ωB97M-V/SMD//B3LYP-D4 with 12 explicit outer waters gives the aqueous half-reaction [MoOF4(H2O)] + e⁻ ⇌ [MoOF4(H2O)]⁻ (remark: the method's mean absolute error on like measurements is 0.19 V) an E° vs SHE of 1.39 V. r²SCAN-D4/SMD//B3LYP-D4 with 12 explicit outer waters predicts that the aqueous half-reaction [MnO4]⁻ + e⁻ ⇌ [MnO4]²⁻ (remark: the method's mean absolute error on like measurements is 0.30 V) has an E° vs SHE of 0.63 V. r²SCAN-D4/SMD//B3LYP-D4 with no outer waters predicts that the electrode reaction [Ru(OH)₃(H₂O)₃]⁺ + H⁺ + e⁻ ⇄ [Ru(OH)₂(H₂O)₄]⁺ in aqueous media (remark: the same calculation in ωB97M-V/SMD missed its lab check; the method's mean absolute error on like measurements is 0.26 V) has an E° vs SHE of 0.38 V. PBE0-D3(BJ)/SMD//B3LYP-D4 with 12 explicit outer waters gives the aqueous half-reaction [MoF4(H2O)2] + e⁻ ⇌ [MoF4(H2O)2]⁻ (remark: the method's mean absolute error on like measurements is 0.19 V) an E° vs SHE of -0.07 V. LC-ωPBE-D3(BJ)/SMD//B3LYP-D4 with no outer waters and a literature proton hydration energy predicts that the aqueous [Ni(OH)₂(H₂O)₄]⁺/[Ni(OH)₂(H₂O)₄] redox couple (remark: the same calculation in ωB97M-V/SMD missed its lab check; the method's mean absolute error on like measurements is 0.44 V) has an E° vs SHE of 1.37 V. ωB97M-V/SMD//B3LYP-D4 with 12 explicit outer waters gives the aqueous half-reaction [Cu(NH3)(H2O)4]²⁺ + e⁻ ⇌ [Cu(NH3)(H2O)2]⁺ + 2 H2O (remark: the method's mean absolute error on like measurements is 0.19 V) an E° vs SHE of 0.14 V. r²SCAN-D4/SMD//B3LYP-D4 with no outer waters gives the electrode reaction [VOF(OH)(H₂O)₃]⁺ + H⁺ + e⁻ ⇄ [VOF(H₂O)₄]⁺ in aqueous media (remark: the same calculation in ωB97M-V/SMD missed its lab check; the method's mean absolute error on like measurements is 0.26 V) an E° vs SHE of 0.68 V. ωB97M-V/SMD//B3LYP-D4 with 12 explicit outer waters predicts that the aqueous half-reaction [RuF2(OH)3(H2O)]⁻ + e⁻ ⇌ [RuF2(OH)3(H2O)]²⁻ (remark: the method's mean absolute error on like measurements is 0.19 V) has an E° vs SHE of 0.39 V. r²SCAN-D4/SMD//B3LYP-D4 with no outer waters and a literature proton hydration energy predicts that the aqueous half-reaction [Cu(SO3)(H2O)3] + e⁻ ⇌ [Cu(SO3)(H2O)]⁻ + 2 H2O (ligand, in any protonation state: sulfite) (remark: the same calculation in ωB97M-V/SMD missed its lab check; the method's mean absolute error on like measurements is 0.26 V) has an E° vs SHE of -0.03 V. ωB97M-V/SMD//B3LYP-D4 with no outer waters and a literature proton hydration energy gives the aqueous half-reaction [Ru(NH3)6]³⁺ + e⁻ ⇌ [Ru(NH3)6]²⁺ (remark: this method missed its lab check; the method's mean absolute error on like measurements is 0.49 V) an E° vs SHE of 0.40 V. ωB97M-V/SMD//B3LYP-D4 with 12 explicit outer waters predicts that the aqueous half-reaction [MoO(OH)2(H2O)3]⁺ + e⁻ ⇌ [Mo(OH)4(H2O)2] (remark: the method's mean absolute error on like measurements is 0.19 V) has an E° vs SHE of -0.33 V. PBE0-D3(BJ)/SMD//B3LYP-D4 with no outer waters and a literature proton hydration energy predicts that the aqueous half-reaction [Co(HO2)(H2O2)(O2)(H2O)3] + e⁻ ⇌ [Co(HO2)3(H2O)3]⁻ (ligand, in any protonation state: peroxide) (remark: the same calculation in ωB97M-V/SMD missed its lab check; the method's mean absolute error on like measurements is 0.38 V; a ligand is largely a radical, so the oxidation state is only formal) has an E° vs SHE of 0.01 V. r²SCAN-D4/SMD//B3LYP-D4 with 12 explicit outer waters gives the aqueous half-reaction [TeOF5]⁻ + 2 H⁺ + 2 e⁻ ⇌ [TeF5(H2O)]⁻ (remark: the method's mean absolute error on like measurements is 0.30 V) an E° vs SHE of 1.17 V. ωB97M-V/SMD//B3LYP-D4 with 12 explicit outer waters gives the aqueous half-reaction [VOCl(OH)(H2O)2] + H2O + H⁺ + e⁻ ⇌ [VCl(OH)2(H2O)3] (remark: the method's mean absolute error on like measurements is 0.19 V) an E° vs SHE of 0.58 V. r²SCAN-D4/SMD//B3LYP-D4 with no outer waters predicts that the aqueous half-reaction [Fe(OH)4]⁻ + H⁺ + e⁻ ⇌ [Fe(OH)3(H2O)]⁻ (remark: the same calculation in ωB97M-V/SMD missed its lab check; the method's mean absolute error on like measurements is 0.26 V) has an E° vs SHE of -0.61 V. ωB97M-V/SMD//B3LYP-D4 with 12 explicit outer waters predicts that the aqueous half-reaction [Co(OH)4(H2O)2]⁻ + e⁻ ⇌ [Co(OH)4]²⁻ + 2 H2O (remark: the method's mean absolute error on like measurements is 0.19 V) has an E° vs SHE of 0.64 V. LC-ωPBE-D3(BJ)/SMD//B3LYP-D4 with no outer waters and a literature proton hydration energy gives the aqueous half-reaction [CeCl2(H2O)6]²⁺ + H2O + e⁻ ⇌ [CeCl2(H2O)7]⁺ (remark: the same calculation in ωB97M-V/SMD missed its lab check; the method's mean absolute error on like measurements is 0.44 V) an E° vs SHE of 2.54 V. r²SCAN-D4/SMD//B3LYP-D4 with no outer waters and a literature proton hydration energy gives the aqueous half-reaction [Cu(C2O4)2(H2O)]²⁻ + e⁻ ⇌ [Cu(C2O4)2]³⁻ + H2O (ligand, in any protonation state: oxalate) (remark: the same calculation in ωB97M-V/SMD missed its lab check; the method's mean absolute error on like measurements is 0.26 V) an E° vs SHE of -0.87 V. LC-ωPBE-D3(BJ)/SMD//B3LYP-D4 with no outer waters predicts that the electrode reaction [WO₂(OH)(H₂O)₃]⁺ + H⁺ + e⁻ ⇄ [WO(OH)₂(H₂O)₃]⁺ in aqueous media (remark: the same calculation in ωB97M-V/SMD missed its lab check; the method's mean absolute error on like measurements is 0.44 V) has an E° vs SHE of -0.13 V. ωB97M-V/SMD//B3LYP-D4 with 12 explicit outer waters gives the aqueous half-reaction [Fe(OH)(H2O)5]²⁺ + e⁻ ⇌ [Fe(OH)(H2O)5]⁺ (remark: the method's mean absolute error on like measurements is 0.19 V) an E° vs SHE of 0.71 V. ωB97M-V/C-PCM//B3LYP-D4 with no outer waters and a literature proton hydration energy gives the aqueous [Mn(HO₂)₂(H₂O)₄]⁺/[Mn(HO₂)₂(H₂O)₄] redox couple (ligand, in any protonation state: peroxide) (remark: the same calculation in ωB97M-V/SMD missed its lab check) an E° vs SHE of 0.60 V. r²SCAN-D4/SMD//B3LYP-D4 with 12 explicit outer waters gives the aqueous half-reaction [IrCl(H2O)5]³⁺ + e⁻ ⇌ [IrCl(H2O)5]²⁺ (remark: the method's mean absolute error on like measurements is 0.30 V) an E° vs SHE of 1.45 V. ωB97M-V/SMD//B3LYP-D4 with 12 explicit outer waters predicts that the aqueous half-reaction [RuO2F(OH)2]⁻ + H2O + 2 H⁺ + 2 e⁻ ⇌ [RuF(OH)4(H2O)]⁻ (remark: the method's mean absolute error on like measurements is 0.19 V; a closed shell was kept, though an open one is lower; a structure keeps a stray imaginary mode) has an E° vs SHE of 1.43 V. ωB97M-V/SMD//B3LYP-D4 with 12 explicit outer waters predicts that the aqueous [VCl₂(H₂O)₄]⁺/[VCl₂(H₂O)₄] redox couple (remark: the method's mean absolute error on like measurements is 0.19 V) has an E° vs SHE of -0.12 V. ωB97M-V/SMD//B3LYP-D4 with 12 explicit outer waters predicts that the aqueous half-reaction [CrO2F3(OH)]²⁻ + 3 H⁺ + 3 e⁻ ⇌ [CrF3(OH)2(H2O)]²⁻ (remark: the method's mean absolute error on like measurements is 0.19 V) has an E° vs SHE of 2.01 V. PBE0-D3(BJ)/SMD//B3LYP-D4 with 12 explicit outer waters gives the aqueous half-reaction [RuF2(H2O)4]²⁺ + e⁻ ⇌ [RuF2(H2O)4]⁺ (remark: the method's mean absolute error on like measurements is 0.19 V; a structure keeps a stray imaginary mode) an E° vs SHE of 1.20 V. ωB97M-V/C-PCM//B3LYP-D4 with no outer waters predicts that the electrode reaction [VOCl(H₂O)₄]⁺ + H⁺ + e⁻ ⇄ [VCl(OH)(H₂O)₄]⁺ in aqueous media (remark: the same calculation in ωB97M-V/SMD missed its lab check) has an E° vs SHE of 0.59 V. ωB97M-V/C-PCM//B3LYP-D4 with no outer waters and a literature proton hydration energy predicts that the aqueous half-reaction [Cu(NH3)3(H2O)2]²⁺ + e⁻ ⇌ [Cu(NH3)3]⁺ + 2 H2O (remark: the same calculation in ωB97M-V/SMD missed its lab check) has an E° vs SHE of 0.70 V. ωB97M-V/C-PCM//B3LYP-D4 with no outer waters and a literature proton hydration energy predicts that the aqueous half-reaction [SnF(OH)3(H2O)2] + 2 e⁻ ⇌ [SnF(OH)3]²⁻ + 2 H2O (remark: the same calculation in ωB97M-V/SMD missed its lab check) has an E° vs SHE of -0.59 V. ωB97M-V/SMD//B3LYP-D4 with no outer waters and a literature proton hydration energy predicts that the aqueous half-reaction [Ce(C2O4)(H2O)6]²⁺ + e⁻ ⇌ [Ce(C2O4)(H2O)6]⁺ (ligand, in any protonation state: oxalate) (remark: this method missed its lab check; the method's mean absolute error on like measurements is 0.49 V) has an E° vs SHE of 2.18 V. ωB97M-V/SMD//B3LYP-D4 with 12 explicit outer waters predicts that the aqueous half-reaction [Au(H2O)4]³⁺ + 2 e⁻ ⇌ [Au(H2O)2]⁺ + 2 H2O (remark: the method's mean absolute error on like measurements is 0.19 V) has an E° vs SHE of 1.46 V. PBE0-D3(BJ)/SMD//B3LYP-D4 with no outer waters and a literature proton hydration energy gives the aqueous half-reaction [FeCl3(H2O)3] + e⁻ ⇌ [FeCl3(H2O)2]⁻ + H2O (remark: the same calculation in ωB97M-V/SMD missed its lab check; the method's mean absolute error on like measurements is 0.38 V) an E° vs SHE of 0.70 V.